Ni3Au [No. 139] by DFT (r2SCAN) => total spin moment ms of the cell 10.31 μ_B, highest spin magnetic moment among all atomic sites 0.717 μ_B
CaCr2Se4 [P2/m], Br substituting for Se (4-fold site), 1 in 16 by DFT-PBEsol (remark: doubtful: the moment doesn't fit the electron count, so bands are partly filled on this k-mesh) => total spin moment ms of the cell 24.28 μ_B, highest spin magnetic moment among all atomic sites 3.014 μ_B
ordered Ga0.875Al0.125Te0.5Se0.5 [No. 156], germanium on the gallium site (Ge_Ga) (site 5 of 7), 1 in 21 by HSE06+D3(BJ) (remark: doubtful) => total spin moment ms of the cell 1 μ_B
Al7P5As2 [No. 160], neutral arsenic vacancy defect (Vac_As) (site 1 of 2), 56-atom cell by vdW-DF-cx (remark: doubtful: the moment doesn't fit the electron count, so bands are partly filled on this k-mesh) => total spin moment ms of the cell 0.778 μ_B, highest spin magnetic moment among all atomic sites 0.046 μ_B